Relaxed structures from a DFT study of an adatom of Cl on free-standing monolayer GaTe

They can include metastable forms and reference structures, such as a clean host or a free molecule. Learned potentials proposed many of the starting structures, and made any amorphous part.

A slab (ClGa72Te72, charge +2, net moment 1 μB), relaxed in r2SCAN+rVV10:
145
Lattice="24.3866 0 0 -12.1933 21.1194 0 0 0 21" pbc="T T F"
Te -10.006 19.858 6.698
Te -8.041 16.317 6.81
Te -5.957 19.926 6.811
Te 8.145 2.365 7.024
Te 4.05 2.456 6.953
Te -6.071 12.846 7.015
Te 14.219 12.885 7.022
Te -4.007 16.394 6.967
Te 12.092 16.385 6.951
Te -1.966 19.955 7.015
Te 12.224 2.343 7.084
Te 6.101 5.888 7.062
Te 10.163 5.872 7.094
Te 14.248 5.854 7.137
Te -4.041 9.33 7.099
Te 0.002 9.342 7.144
Te 4.069 9.377 7.099
Te 8.126 9.389 7.071
Te 12.19 9.383 7.094
Te 16.277 9.363 7.083
Te -2.014 12.87 7.091
Te 2.053 12.895 7.149
Te 6.108 12.909 7.098
Te 10.145 12.893 7.061
Te 0.041 16.43 7.091
Te 4.104 16.448 7.143
Te 2.093 19.956 7.099
Te 16.303 2.339 7.154
Te 20.364 2.323 7.241
Te -2.002 5.774 7.214
Te 2.019 5.844 7.152
Te 18.32 5.832 7.154
Te 8.142 16.451 7.151
Te 6.192 19.967 7.213
Te 0.036 2.257 7.349
Te 10.257 19.96 7.347
Ga 4.197 0.009 7.956
Ga 14.284 17.482 7.955
Ga -6.082 17.592 8.117
Ga -8.104 14.056 8.23
Ga -11.849 20.921 8.235
Ga -4.031 21.111 8.231
Ga 6.105 3.527 8.283
Ga 10.172 3.511 8.316
Ga 12.195 7.039 8.341
Ga 8.123 7.051 8.339
Ga -6.074 10.535 8.336
Ga 10.149 10.561 8.339
Ga 14.239 10.556 8.314
Ga -4.071 14.071 8.274
Ga -0.002 14.082 8.331
Ga 12.192 14.07 8.281
Ga -2.027 17.611 8.274
Ga 0.034 21.113 8.337
Ga 16.29 -0.001 8.416
Ga 2.093 3.522 8.44
Ga 14.241 3.501 8.373
Ga -4.047 7.013 8.416
Ga 0.006 7.014 8.436
Ga 4.078 7.033 8.361
Ga 16.283 7.037 8.373
Ga -2.037 10.531 8.365
Ga 2.042 10.529 8.367
Ga 6.105 10.556 8.351
Ga 4.097 14.087 8.366
Ga 8.142 14.073 8.359
Ga 10.19 17.547 8.439
Ga 2.055 17.619 8.365
Ga 6.122 17.608 8.435
Ga 18.306 3.511 8.454
Ga 20.361 0.026 8.565
Ga 22.351 3.475 8.566
Ga 4.139 0.13 10.381
Ga 14.151 17.471 10.38
Ga -6.128 17.619 10.545
Te -10.664 20.238 10.593
Ga 6.083 3.52 10.716
Ga 10.149 3.507 10.745
Ga 14.231 10.578 10.744
Ga -8.156 14.136 10.66
Ga -4.103 14.104 10.702
Ga 12.187 14.093 10.714
Ga -2.071 17.622 10.702
Ga -4.126 21.116 10.661
Ga 16.222 0 10.841
Ga 14.213 3.506 10.805
Ga 4.073 7.043 10.786
Ga 8.115 7.045 10.767
Ga 12.184 7.046 10.777
Ga -4.081 7.073 10.841
Ga 16.264 7.059 10.804
Ga 2.035 10.54 10.802
Ga -6.11 10.595 10.761
Ga -2.055 10.56 10.796
Ga 6.103 10.558 10.778
Ga 10.15 10.57 10.767
Ga -0.024 14.094 10.771
Ga 4.083 14.089 10.802
Ga 8.131 14.072 10.785
Ga 2.022 17.621 10.796
Ga -0.036 21.114 10.762
Ga 2.04 3.526 10.873
Ga 18.272 3.531 10.884
Ga -0.005 7.033 10.861
Ga 6.1 17.608 10.86
Ga 10.16 17.591 10.873
Ga 20.286 0.038 10.989
Ga 22.304 3.533 10.99
Te -8.201 16.563 11.829
Te -6.25 19.942 11.829
Te -4.145 16.474 11.907
Te 4.076 2.241 11.973
Te 8.098 2.318 11.961
Te 12.16 2.336 12.029
Te 6.095 5.838 12.026
Te 10.146 5.856 12.002
Te 14.214 5.874 12.02
Te 4.078 9.386 12.05
Te 8.131 9.386 12.043
Te 12.196 9.406 12.001
Te 16.25 9.422 12.028
Te -2.077 12.94 11.988
Te 2.019 12.915 11.997
Te 6.106 12.897 12.05
Te 10.186 12.924 12.025
Te 14.235 12.949 11.959
Te -6.144 12.978 11.973
Te -0.05 16.45 11.988
Te 12.291 16.47 11.972
Te -2.117 19.953 11.974
Te 16.222 2.347 12.103
Te -2.063 5.931 12.147
Te 2.065 5.888 12.099
Te 18.272 5.898 12.103
Te -4.098 9.437 12.072
Te -0.011 9.408 12.064
Te 4.041 16.426 12.064
Te 8.127 16.388 12.098
Te 6.026 19.941 12.147
Te 1.973 19.951 12.072
Te 20.269 2.378 12.24
Te -0.005 2.629 12.399
Te 9.916 19.812 12.398
Ga 24.36 0.017 12.513
Cl -11.177 20.534 14.302

A slab (ClGa72Te72, charge +1), relaxed in r2SCAN+rVV10:
145
Lattice="24.3866 0 0 -12.1933 21.1194 0 0 0 21" pbc="T T F"
Te 4.071 2.35 7.146
Te 8.133 2.349 7.14
Te 12.192 2.349 7.14
Te 0.009 2.378 7.108
Te 16.253 2.35 7.146
Te 20.316 2.378 7.109
Te -2.031 5.876 7.14
Te 2.039 5.873 7.141
Te 6.1 5.869 7.14
Te 10.162 5.867 7.141
Te 14.224 5.869 7.14
Te 18.286 5.874 7.14
Te -4.063 9.389 7.14
Te 0.002 9.389 7.14
Te 4.065 9.387 7.141
Te 8.13 9.384 7.141
Te 12.195 9.384 7.14
Te 16.259 9.387 7.14
Te -6.093 12.906 7.14
Te -2.031 12.907 7.14
Te 2.032 12.906 7.14
Te 6.094 12.899 7.14
Te 10.162 12.901 7.146
Te 14.23 12.899 7.14
Te -8.121 16.423 7.14
Te -4.061 16.426 7.14
Te -0.001 16.426 7.14
Te 4.059 16.423 7.141
Te 8.107 16.405 7.108
Te 12.218 16.404 7.109
Te -10.129 19.938 7.108
Te -6.086 19.948 7.14
Te -2.031 19.946 7.14
Te 2.025 19.948 7.139
Te 6.068 19.938 7.111
Te 10.163 19.946 7.186
Ga 0.055 0.032 8.319
Ga 20.271 0.031 8.32
Ga 10.162 17.538 8.319
Ga 4.085 0.004 8.399
Ga 8.138 0.006 8.403
Ga 12.187 0.006 8.403
Ga 16.239 0.004 8.399
Ga -2.031 3.53 8.381
Ga 2.046 3.534 8.399
Ga 6.109 3.527 8.404
Ga 10.162 3.524 8.404
Ga 14.215 3.527 8.404
Ga 18.278 3.535 8.398
Ga -4.069 7.048 8.4
Ga 0.007 7.048 8.401
Ga 4.074 7.045 8.404
Ga 8.133 7.039 8.404
Ga 12.192 7.039 8.404
Ga 16.251 7.044 8.403
Ga 10.162 10.547 8.404
Ga -6.096 10.56 8.403
Ga -2.031 10.562 8.402
Ga 2.034 10.56 8.403
Ga 6.098 10.551 8.404
Ga 14.226 10.551 8.403
Ga -8.124 14.072 8.4
Ga -4.061 14.079 8.402
Ga 0 14.079 8.402
Ga 4.062 14.072 8.401
Ga 8.124 14.062 8.399
Ga 12.201 14.061 8.399
Ga -10.152 17.596 8.382
Ga -6.086 17.601 8.4
Ga -2.031 17.601 8.403
Ga 2.024 17.601 8.4
Ga 6.091 17.595 8.382
Ga 0.235 0.137 10.745
Ga 20.09 0.136 10.745
Ga 10.162 17.329 10.745
Ga 4.096 0.006 10.828
Ga 8.139 0.006 10.83
Ga 12.185 0.006 10.83
Ga 16.227 0.006 10.828
Ga -2.031 3.529 10.809
Ga 2.054 3.543 10.829
Ga 6.11 3.527 10.83
Ga 10.162 3.524 10.831
Ga 14.215 3.527 10.83
Ga 18.27 3.543 10.828
Ga -4.069 7.048 10.826
Ga 0.007 7.047 10.826
Ga 4.075 7.045 10.83
Ga 8.133 7.039 10.831
Ga 12.191 7.039 10.831
Ga 16.249 7.045 10.83
Ga 6.098 10.549 10.83
Ga 10.163 10.546 10.83
Ga 14.227 10.549 10.83
Ga -6.096 10.56 10.83
Ga -2.031 10.562 10.828
Ga 2.034 10.56 10.83
Ga -8.124 14.072 10.826
Ga -4.061 14.079 10.828
Ga -0.001 14.079 10.828
Ga 4.062 14.072 10.826
Ga 8.12 14.051 10.829
Ga 12.205 14.05 10.829
Ga -10.153 17.596 10.809
Ga -6.086 17.601 10.826
Ga -2.031 17.601 10.83
Ga 2.024 17.601 10.826
Ga 6.091 17.596 10.81
Te 10.162 19.946 11.525
Te 4.07 2.349 12.088
Te 8.132 2.348 12.095
Te 12.192 2.348 12.095
Te 16.255 2.349 12.088
Te 0.002 2.369 12.104
Te 20.322 2.369 12.104
Te -2.031 5.862 12.079
Te 2.037 5.875 12.092
Te 6.1 5.868 12.095
Te 10.162 5.867 12.095
Te 14.225 5.868 12.095
Te 18.287 5.875 12.092
Te -4.062 9.387 12.092
Te 0 9.387 12.092
Te 4.065 9.387 12.094
Te 8.13 9.384 12.095
Te 12.195 9.384 12.095
Te 16.26 9.387 12.094
Te -6.094 12.908 12.092
Te -2.031 12.907 12.091
Te 2.033 12.908 12.092
Te 6.092 12.899 12.093
Te 10.162 12.902 12.089
Te 14.233 12.899 12.093
Te -8.132 16.43 12.079
Te -4.063 16.425 12.092
Te 0.001 16.425 12.092
Te 4.071 16.43 12.079
Te 8.113 16.415 12.105
Te 12.212 16.415 12.104
Te -10.141 19.937 12.103
Te -6.085 19.945 12.093
Te -2.031 19.946 12.094
Te 2.024 19.945 12.093
Te 6.079 19.938 12.103
Cl 10.161 19.945 13.892

A slab (ClGa72Te72, charge +1), relaxed in r2SCAN+rVV10:
145
Lattice="24.3866 0 0 -12.1933 21.1194 0 0 0 21" pbc="T T F"
Te 4.087 2.362 6.657
Te 8.136 2.355 6.665
Te 12.193 2.35 6.659
Te 16.249 2.355 6.665
Te 20.298 2.362 6.657
Te 0 2.491 6.721
Te -2.041 5.878 6.686
Te 2.039 5.877 6.686
Te 6.105 5.873 6.665
Te 10.164 5.872 6.658
Te 14.222 5.872 6.658
Te 18.281 5.873 6.665
Te -4.066 9.395 6.656
Te -0.001 9.387 6.665
Te 4.065 9.395 6.655
Te 8.129 9.389 6.659
Te 12.193 9.386 6.658
Te 16.257 9.389 6.659
Te -6.093 12.906 6.656
Te -2.032 12.909 6.663
Te 2.031 12.909 6.663
Te 6.092 12.906 6.655
Te 10.161 12.9 6.665
Te 14.224 12.9 6.665
Te -8.126 16.419 6.686
Te -4.067 16.43 6.665
Te -0.001 16.429 6.663
Te 4.066 16.43 6.665
Te 8.125 16.419 6.686
Te 12.193 16.403 6.658
Te -10.039 19.878 6.721
Te -2.027 19.947 6.655
Te 2.026 19.947 6.655
Te 10.038 19.878 6.72
Te -6.086 19.951 6.686
Te 6.085 19.951 6.686
Ga 0 0.003 7.236
Ga 8.159 0.013 7.93
Ga 12.193 0.006 7.922
Ga 16.226 0.013 7.93
Ga 6.127 3.54 7.938
Ga 10.171 3.532 7.925
Ga 14.214 3.532 7.925
Ga 18.259 3.54 7.938
Ga 8.141 7.048 7.925
Ga 12.193 7.043 7.924
Ga 16.245 7.048 7.925
Ga 0 7.057 7.945
Ga 4.088 7.065 7.93
Ga 20.297 7.065 7.93
Ga 10.163 10.549 7.925
Ga 14.223 10.549 7.925
Ga -6.1 10.561 7.922
Ga -2.035 10.564 7.926
Ga 2.034 10.564 7.926
Ga 6.099 10.561 7.922
Ga 12.193 14.047 7.938
Ga -4.064 14.08 7.926
Ga 0 14.083 7.925
Ga 4.063 14.08 7.926
Ga 8.122 14.051 7.93
Ga 16.264 14.051 7.93
Ga -6.084 17.595 7.945
Ga -2.03 17.604 7.926
Ga 2.029 17.604 7.926
Ga 6.083 17.595 7.945
Ga 4.155 0.07 7.983
Ga 20.231 0.07 7.983
Ga 2.136 3.567 7.983
Ga 22.249 3.567 7.982
Ga 10.174 17.49 7.983
Ga 14.212 17.49 7.983
Ga 12.193 0.005 10.349
Ga -6.099 10.562 10.349
Ga 6.098 10.562 10.349
Ga 4.103 0.042 10.406
Ga 8.157 0.008 10.354
Ga 16.229 0.008 10.354
Ga 20.283 0.042 10.405
Ga 2.086 3.536 10.406
Ga 6.115 3.534 10.368
Ga 10.17 3.531 10.352
Ga 14.216 3.531 10.352
Ga 18.271 3.534 10.368
Ga 22.299 3.536 10.405
Ga 8.14 7.047 10.352
Ga 12.193 7.043 10.351
Ga 16.246 7.047 10.352
Ga -0.001 7.053 10.368
Ga 4.082 7.065 10.354
Ga 20.303 7.065 10.354
Ga -2.034 10.565 10.353
Ga 2.033 10.565 10.353
Ga 10.163 10.551 10.352
Ga 14.223 10.551 10.352
Ga -4.063 14.08 10.353
Ga 0 14.082 10.351
Ga 4.063 14.08 10.353
Ga 8.119 14.056 10.354
Ga 12.193 14.061 10.368
Ga 16.267 14.056 10.355
Ga 14.21 17.55 10.406
Ga -6.087 17.597 10.369
Ga -2.03 17.603 10.353
Ga 2.029 17.603 10.353
Ga 6.086 17.597 10.368
Ga 10.176 17.55 10.406
Te 12.193 2.349 11.612
Te 8.142 2.353 11.617
Te 16.244 2.353 11.617
Te -2.053 5.9 11.62
Te 2.052 5.9 11.62
Te 6.105 5.88 11.617
Te 10.165 5.872 11.616
Te 14.221 5.872 11.616
Te 18.28 5.88 11.617
Te -4.069 9.4 11.618
Te 0 9.397 11.62
Te 4.068 9.4 11.618
Te 8.128 9.39 11.613
Te 12.193 9.385 11.616
Te 16.258 9.39 11.613
Te -6.09 12.901 11.618
Te -2.031 12.91 11.612
Te 2.031 12.91 11.612
Te 6.089 12.901 11.617
Te 10.156 12.896 11.617
Te 14.229 12.896 11.617
Te -8.113 16.397 11.62
Te -4.057 16.425 11.62
Te 0 16.428 11.612
Te 4.056 16.425 11.62
Te 8.112 16.397 11.619
Te -2.021 19.948 11.618
Te 2.021 19.948 11.617
Te -6.06 19.951 11.619
Te 6.059 19.951 11.619
Te 4.094 2.366 11.676
Te 20.292 2.366 11.675
Te 12.193 16.396 11.676
Te -0.001 2.593 11.752
Te -9.95 19.828 11.754
Te 9.949 19.828 11.753
Ga 0 0.003 12.162
Cl 0 0.001 14.345

A slab (ClGa72Te72, charge +1, net moment 2 μB), relaxed in r2SCAN+rVV10:
145
Lattice="24.3866 0 0 -12.1933 21.1194 0 0 0 21" pbc="T T F"
Te -0.009 2.358 6.947
Te 8.124 2.364 6.948
Te 12.187 2.354 6.941
Te 6.089 5.874 6.943
Te 10.153 5.873 6.943
Te 14.216 5.872 6.945
Te 18.281 5.873 6.95
Te -4.07 9.386 6.946
Te 12.182 9.387 6.937
Te 16.25 9.384 6.94
Te -2.034 12.905 6.944
Te 10.145 12.906 6.937
Te 0 16.43 6.944
Te 8.12 16.429 6.95
Te 2.024 19.951 6.943
Te 4.052 2.369 6.953
Te 16.248 2.352 6.953
Te 20.315 2.366 6.956
Te -2.04 5.87 6.961
Te 2.022 5.87 6.953
Te -0.012 9.388 6.964
Te 4.056 9.388 6.971
Te 8.124 9.388 6.951
Te -6.098 12.898 6.962
Te 2.021 12.913 6.967
Te 6.092 12.913 6.969
Te 14.212 12.896 6.953
Te -8.148 16.427 7.023
Te -4.057 16.423 6.977
Te 4.057 16.434 6.965
Te 12.177 16.424 6.964
Te 6.076 19.944 6.956
Te 10.159 19.946 6.97
Te -10.176 19.956 6.981
Te -6.097 19.961 6.997
Te -2.027 19.953 6.95
Ga -0.018 0.028 8.221
Ga 4.052 0.032 8.207
Ga 8.152 0.027 8.206
Ga 12.197 0.015 8.21
Ga 16.239 0.009 8.212
Ga 20.308 0.009 8.178
Ga -2.036 3.527 8.221
Ga 2.015 3.532 8.222
Ga 6.093 3.536 8.21
Ga 10.163 3.533 8.208
Ga 14.213 3.529 8.208
Ga 18.274 3.532 8.212
Ga -0.007 7.041 8.218
Ga 4.058 7.034 8.214
Ga 8.123 7.04 8.209
Ga 12.184 7.044 8.206
Ga 16.245 7.041 8.209
Ga 20.31 7.044 8.214
Ga 14.214 10.541 8.205
Ga 18.28 10.541 8.211
Ga -2.047 10.562 8.215
Ga 2.02 10.563 8.215
Ga 6.097 10.56 8.212
Ga 10.157 10.561 8.207
Ga 16.246 14.045 8.209
Ga -4.06 14.063 8.213
Ga -0.014 14.089 8.215
Ga 4.057 14.087 8.216
Ga 8.13 14.086 8.219
Ga 12.174 14.063 8.206
Ga -6.086 17.602 8.207
Ga -2.015 17.612 8.212
Ga 2.022 17.612 8.215
Ga 6.094 17.6 8.22
Ga 10.141 17.595 8.22
Ga 14.186 17.61 8.228
Ga 4.036 0.021 10.641
Ga 8.151 0.027 10.637
Ga 12.194 0.016 10.636
Ga 16.232 0.011 10.64
Ga 20.237 0.051 10.618
Ga 2.014 3.531 10.649
Ga 6.091 3.534 10.636
Ga 10.162 3.533 10.634
Ga 14.211 3.53 10.635
Ga 18.268 3.538 10.64
Ga 22.349 3.522 10.648
Ga -0.008 7.039 10.646
Ga 4.059 7.034 10.641
Ga 8.123 7.041 10.636
Ga 12.183 7.045 10.633
Ga 16.244 7.044 10.635
Ga 20.31 7.044 10.642
Ga 14.214 10.543 10.632
Ga 18.28 10.541 10.638
Ga -2.048 10.562 10.642
Ga 2.02 10.563 10.645
Ga 6.097 10.56 10.641
Ga 10.158 10.564 10.633
Ga 16.245 14.046 10.644
Ga -4.061 14.063 10.641
Ga -0.014 14.089 10.642
Ga 4.058 14.088 10.645
Ga 8.129 14.087 10.647
Ga 12.176 14.083 10.632
Ga 10.153 17.542 10.65
Ga -6.087 17.602 10.649
Ga -2.016 17.612 10.639
Ga 2.022 17.613 10.641
Ga 6.097 17.604 10.648
Ga 0.033 0.044 10.651
Ga 14.181 17.612 10.669
Te -8.14 16.421 11.843
Te 10.159 19.945 11.815
Te -6.098 19.965 11.845
Te -0.01 2.362 11.934
Te 4.058 2.362 11.896
Te 8.125 2.363 11.895
Te 12.184 2.356 11.902
Te 16.242 2.356 11.896
Te 20.302 2.365 11.902
Te -2.044 5.87 11.9
Te 2.025 5.873 11.909
Te 6.092 5.872 11.905
Te 10.154 5.873 11.898
Te 14.213 5.873 11.896
Te 18.275 5.878 11.901
Te -4.073 9.387 11.908
Te -0.013 9.39 11.895
Te 4.058 9.387 11.885
Te 8.128 9.388 11.894
Te 12.182 9.387 11.9
Te 16.245 9.386 11.902
Te -6.099 12.896 11.888
Te -2.036 12.906 11.911
Te 2.021 12.914 11.891
Te 6.092 12.91 11.889
Te 10.156 12.905 11.904
Te 14.205 12.894 11.883
Te -4.056 16.424 11.875
Te -0.002 16.431 11.91
Te 4.056 16.437 11.895
Te 8.116 16.426 11.928
Te 12.18 16.404 11.923
Te -10.162 19.96 11.91
Te -2.03 19.956 11.896
Te 2.018 19.954 11.909
Te 6.071 19.956 11.901
Cl 11.391 19.24 14.063

A slab (ClGa72Te72, net moment 1 μB), relaxed in r2SCAN+rVV10:
145
Lattice="24.3866 0 0 -12.1933 21.1194 0 0 0 21" pbc="T T F"
Te -0.003 2.348 6.918
Te 8.129 2.347 6.912
Te 12.194 2.347 6.91
Te 16.259 2.347 6.911
Te 20.323 2.349 6.916
Te 4.062 2.361 6.913
Te -2.033 5.865 6.919
Te 2.03 5.866 6.919
Te 6.097 5.869 6.911
Te 10.161 5.868 6.911
Te 14.227 5.868 6.911
Te 18.29 5.868 6.913
Te -4.064 9.387 6.916
Te -0.001 9.386 6.917
Te 4.063 9.386 6.915
Te 8.128 9.388 6.912
Te 12.194 9.388 6.911
Te 16.258 9.387 6.914
Te -6.098 12.907 6.918
Te -2.033 12.906 6.917
Te 2.031 12.906 6.915
Te 6.096 12.908 6.915
Te 10.159 12.906 6.91
Te 14.227 12.907 6.916
Te -8.13 16.424 6.92
Te -4.066 16.425 6.919
Te -0.001 16.426 6.915
Te 4.065 16.426 6.915
Te 8.133 16.429 6.925
Te 12.186 16.425 6.918
Te -10.172 19.941 6.942
Te -6.086 19.938 6.912
Te -2.03 19.946 6.911
Te 2.032 19.946 6.912
Te 6.094 19.945 6.909
Te 10.155 19.943 6.916
Ga 4.07 0.003 8.142
Ga 8.136 0.002 8.173
Ga 12.195 0.001 8.171
Ga 16.258 0.001 8.171
Ga 20.313 0.002 8.173
Ga 24.368 0.006 8.18
Ga -2.035 3.521 8.182
Ga 2.026 3.523 8.181
Ga 6.102 3.526 8.173
Ga 10.164 3.522 8.17
Ga 14.227 3.521 8.17
Ga 18.289 3.522 8.173
Ga -4.066 7.04 8.176
Ga -0.003 7.041 8.178
Ga 4.065 7.041 8.175
Ga 8.13 7.042 8.171
Ga 12.195 7.041 8.17
Ga 16.258 7.041 8.173
Ga -6.097 10.559 8.176
Ga -2.033 10.56 8.177
Ga 2.031 10.56 8.176
Ga 6.096 10.561 8.173
Ga 10.161 10.56 8.171
Ga 14.225 10.559 8.173
Ga -8.129 14.077 8.182
Ga -4.065 14.077 8.178
Ga 0 14.079 8.175
Ga 4.064 14.08 8.175
Ga 8.129 14.078 8.176
Ga 12.19 14.073 8.175
Ga -6.098 17.594 8.18
Ga -2.032 17.6 8.175
Ga 2.032 17.6 8.173
Ga 6.095 17.601 8.176
Ga 10.163 17.602 8.191
Ga 14.22 17.583 8.181
Ga 4.135 0.041 10.579
Ga 8.143 0.003 10.599
Ga 12.198 0.001 10.597
Ga 16.26 0 10.597
Ga 24.315 0.025 10.61
Ga -2.033 3.52 10.61
Ga 2.026 3.517 10.607
Ga 6.106 3.53 10.599
Ga 10.165 3.523 10.596
Ga 14.228 3.521 10.596
Ga 18.292 3.52 10.599
Ga -4.066 7.04 10.602
Ga -0.002 7.04 10.604
Ga 4.065 7.04 10.601
Ga 8.132 7.044 10.597
Ga 12.195 7.042 10.596
Ga 16.258 7.041 10.599
Ga -6.097 10.558 10.602
Ga -2.033 10.56 10.603
Ga 2.031 10.56 10.602
Ga 6.096 10.561 10.6
Ga 10.162 10.562 10.597
Ga 14.225 10.562 10.599
Ga -8.128 14.078 10.609
Ga -4.065 14.078 10.604
Ga 0 14.079 10.602
Ga 4.064 14.08 10.601
Ga 8.13 14.078 10.602
Ga 12.189 14.089 10.6
Ga 14.211 17.526 10.611
Ga -6.102 17.596 10.606
Ga -2.032 17.6 10.601
Ga 2.033 17.6 10.599
Ga 6.095 17.602 10.602
Ga 10.167 17.606 10.621
Ga 8.135 21.109 10.597
Te -10.171 19.941 11.754
Te 8.134 2.35 11.857
Te 12.195 2.348 11.855
Te 16.258 2.347 11.856
Te 20.32 2.342 11.857
Te -0.002 2.352 11.883
Te 4.074 2.359 11.862
Te -2.034 5.868 11.863
Te 2.033 5.866 11.861
Te 6.101 5.872 11.86
Te 10.163 5.868 11.855
Te 14.226 5.867 11.856
Te 18.289 5.866 11.859
Te -4.065 9.386 11.861
Te 0 9.387 11.862
Te 4.064 9.386 11.859
Te 8.13 9.388 11.857
Te 12.193 9.387 11.856
Te 16.256 9.387 11.859
Te -6.096 12.903 11.863
Te -2.032 12.907 11.862
Te 2.032 12.906 11.86
Te 6.096 12.906 11.86
Te 10.161 12.904 11.858
Te 14.221 12.907 11.858
Te -8.125 16.421 11.881
Te -4.065 16.428 11.861
Te 0 16.427 11.859
Te 4.063 16.426 11.86
Te 8.126 16.426 11.86
Te 12.181 16.41 11.894
Te -6.081 19.948 11.862
Te -2.025 19.947 11.86
Te 2.034 19.947 11.856
Te 6.095 19.949 11.858
Te 10.141 19.947 11.895
Cl 13.078 19.305 14.091

A slab (ClGa72Te72, net moment 1 μB), relaxed in r2SCAN+rVV10:
145
Lattice="24.3866 0 0 -12.1933 21.1194 0 0 0 21" pbc="T T F"
Te 4.064 2.348 6.679
Te 12.194 2.349 6.662
Te 20.324 2.348 6.68
Te 8.128 2.352 6.669
Te 16.261 2.352 6.669
Te -2.033 5.865 6.684
Te 2.035 5.865 6.683
Te 6.099 5.865 6.669
Te 10.163 5.869 6.661
Te 14.226 5.869 6.662
Te 18.29 5.865 6.67
Te -4.063 9.389 6.659
Te 0.001 9.384 6.668
Te 4.065 9.389 6.659
Te 8.13 9.387 6.662
Te 12.194 9.387 6.661
Te 16.258 9.387 6.662
Te -6.094 12.907 6.658
Te -2.031 12.907 6.664
Te 2.033 12.907 6.664
Te 6.096 12.907 6.658
Te 10.165 12.908 6.667
Te 14.223 12.908 6.667
Te -8.131 16.428 6.679
Te -4.066 16.429 6.665
Te 0.001 16.428 6.663
Te 4.068 16.429 6.665
Te 8.133 16.428 6.68
Te 12.194 16.428 6.676
Te -2.03 19.947 6.657
Te 2.032 19.947 6.658
Te -6.098 19.951 6.68
Te 6.099 19.951 6.681
Te 0.001 2.339 6.767
Te -10.169 19.953 6.764
Te 10.17 19.953 6.765
Ga 8.139 0.004 7.924
Ga 12.194 0.001 7.919
Ga 16.249 0.004 7.924
Ga 6.098 3.522 7.935
Ga 10.164 3.524 7.923
Ga 14.225 3.524 7.923
Ga 18.291 3.522 7.936
Ga -4.07 7.049 7.927
Ga 0.001 7.043 7.937
Ga 4.072 7.049 7.926
Ga 8.132 7.042 7.923
Ga 12.194 7.041 7.922
Ga 16.256 7.042 7.924
Ga -6.096 10.561 7.919
Ga -2.032 10.561 7.924
Ga 2.034 10.561 7.924
Ga 6.097 10.561 7.919
Ga 10.163 10.559 7.922
Ga 14.225 10.559 7.922
Ga -8.125 14.072 7.923
Ga -4.065 14.08 7.922
Ga 0.001 14.081 7.922
Ga 4.066 14.08 7.922
Ga 8.127 14.072 7.923
Ga 12.194 14.081 7.933
Ga -6.094 17.6 7.933
Ga -2.031 17.602 7.922
Ga 2.033 17.602 7.922
Ga 6.096 17.6 7.933
Ga 4.08 0.011 7.952
Ga 20.308 0.01 7.953
Ga 2.049 3.53 7.955
Ga 22.34 3.53 7.955
Ga 10.162 17.583 7.951
Ga 14.226 17.584 7.95
Ga 0.001 0.001 8.123
Ga 8.147 0.003 10.348
Ga 12.194 0.001 10.345
Ga 16.242 0.003 10.349
Ga 10.165 3.525 10.349
Ga 14.223 3.524 10.349
Ga 8.134 7.042 10.349
Ga 12.194 7.041 10.348
Ga 16.254 7.042 10.35
Ga -6.095 10.562 10.346
Ga 6.097 10.562 10.345
Ga 10.163 10.557 10.348
Ga 14.225 10.557 10.348
Ga -8.121 14.066 10.347
Ga -4.064 14.08 10.349
Ga 0.001 14.081 10.348
Ga 4.065 14.08 10.349
Ga 8.123 14.066 10.347
Ga -2.031 17.602 10.348
Ga 2.032 17.601 10.349
Ga 4.09 0.035 10.376
Ga 20.298 0.035 10.377
Ga 2.075 3.526 10.378
Ga 6.103 3.525 10.363
Ga 18.285 3.525 10.364
Ga 22.314 3.526 10.379
Ga 0.001 7.044 10.362
Ga -4.073 7.055 10.351
Ga 4.075 7.055 10.35
Ga -2.032 10.562 10.351
Ga 2.034 10.562 10.35
Ga 12.194 14.074 10.361
Ga -6.093 17.6 10.358
Ga 6.095 17.6 10.358
Ga 10.178 17.563 10.374
Ga 14.21 17.563 10.374
Te 8.139 2.349 11.612
Te 12.194 2.347 11.606
Te 16.25 2.348 11.612
Te -2.048 5.891 11.616
Te 2.05 5.891 11.616
Te 6.103 5.875 11.613
Te 10.164 5.869 11.609
Te 14.224 5.869 11.61
Te 18.286 5.875 11.613
Te -4.067 9.396 11.612
Te 0.001 9.393 11.613
Te 4.069 9.396 11.612
Te 8.129 9.389 11.606
Te 12.194 9.386 11.609
Te 16.259 9.389 11.606
Te -6.091 12.901 11.61
Te -2.031 12.909 11.607
Te 2.032 12.909 11.607
Te 6.093 12.901 11.61
Te 10.158 12.9 11.61
Te 14.23 12.9 11.61
Te -8.117 16.402 11.612
Te -4.059 16.425 11.611
Te 0.001 16.427 11.606
Te 4.061 16.425 11.611
Te 8.118 16.402 11.612
Te -2.023 19.947 11.61
Te 2.024 19.947 11.61
Te -6.067 19.95 11.613
Te 6.069 19.95 11.614
Te 4.084 2.358 11.661
Te 20.304 2.358 11.662
Te 12.194 16.406 11.658
Te 0.001 2.595 11.768
Te -9.946 19.824 11.765
Te 9.949 19.823 11.764
Ga 0.001 0.001 12.141
Cl 0.001 -0.001 14.343
